Calculated properties

We ran RPBE//rev-vdW-DF2 on Al(CH3)F2 adsorbed on Al-terminated γ-TiAl(110) (remark: the same calculation in rev-vdW-DF2 missed its lab check) and found that its ΔE_ads (negative for stable adsorption) is -1.28 eV and its E_f (vs. Al(s), CH4(g), HF(g), H2(g)) is -3.16 eV.
When SiMe3(OEt) adsorbed on hydroxylated monoclinic HfO2(-111), with 2.3 terminal OH and 2.3 bridging OH per nm² (coverage 0.76 per nm², intact) is calculated with r2SCAN+rVV10 (remark: not checked against measurements), the binding energy to the surface (negative if bound) is -1.29 eV.
When Ru(CO)4 adsorbed on Ru/Si-terminated CsCl-type RuSi(110) precovered with 10.3 H per nm² (0.97 nm² cell) is calculated with rev-vdW-DF2 (remark: this method missed its lab check on clean surfaces; the layer rearranges into a higher form than its reference, and a lower one may exist; it may split as it lands), the ΔE_ads (negative for stable adsorption) is -2.98 eV and the ΔΔE_ads vs. clean surface (positive = weaker binding) is 0.36 eV.
We ran rev-vdW-DF2 on SiCl3CH3 on MnP-type RhSi(011), Si-terminated, in the b < a < c axis setting (remark: this method missed its lab check) and found that its ΔE_ads (negative for stable adsorption) is -0.47 eV and its formation energy (gas-phase reference states: CH4, SiH4, HCl, H2) is -2.85 eV.
We ran RPA+rSE@PBEsol//r2SCAN+rVV10 on H2S adsorbed on Ge(100)-(2×1), with one OH and one H on each dimer, and every OH on the same side of the row (coverage 0.78 per nm², intact) (remark: not checked against measurements) and found that its binding energy to the surface (negative if bound) is -0.46 eV.
We ran ωB97M-V//r2SCAN+rVV10 on atomic H adsorbed on diamond(111), with one H on each top C atom (coverage 1.14 per nm²) (remark: not checked against measurements) and found that its binding energy to the surface (negative if bound) is 0.10 eV and its E(adsorbate/surface) − E(surface) − ½E(H2) is 2.45 eV.
We ran optB88-vdW//rev-vdW-DF2 on AlH2(CH3O)* on Al-terminated Al3Ta(110) (remark: the same calculation in rev-vdW-DF2 missed its lab check) and found that its ΔE_ads (negative for stable adsorption) is -2.46 eV and its E_f (vs. Al(s), CH4(g), H2O(g), H2(g)) is -1.46 eV.
When adsorption system of Si2Cl6 on hydroxylated Al2O3(0001) (α phase), 15.3 bridging OH nm^-2 (coverage 0.73 per nm², intact) is calculated with RPBE-D3//r2SCAN+rVV10 (remark: not checked against measurements; partly dissociated, with a bond stretched by over 18%; a bond of the surface opens), the binding energy to the surface (negative if bound) is -0.71 eV.
When H2O on Si(111) terminated by one Cl atom per surface Si atom (coverage 0.87 per nm², intact) is calculated with RPA@PBEsol//r2SCAN+rVV10 (remark: not checked against measurements), the binding energy to the surface (negative if bound) is -0.08 eV.
When SiBr3I on Si-terminated tetragonal MoSi2(112) is calculated with r2SCAN+rVV10//rev-vdW-DF2 (remark: the same calculation in rev-vdW-DF2 missed its lab check; an adsorbate has partly split), the ΔE_ads (negative for stable adsorption) is -0.86 eV and the formation energy (gas-phase reference states: HBr, SiH4, HI, H2) is -3.89 eV.
When amorphous Si3N4 with 4.3 NH2 and 4.3 NH per nm², with adsorbed MoCl5 (coverage 0.86 per nm², intact) is calculated with ωB97M-V//r2SCAN+rVV10 (remark: not checked against measurements; one small patch, and a learned potential made the glass; the surface is metastable, as it has a lower form), the binding energy to the surface (negative if bound) is -1.62 eV.
When iPrOH adsorbed on α-cristobalite SiO2(101) with 2.4 OSiMe3 and 2.4 OH per nm² (coverage 0.61 per nm², intact) is calculated with ωB97M-V//r2SCAN+rVV10 (remark: not checked against measurements; one of several forms of this termination), the binding energy to the surface (negative if bound) is -0.86 eV.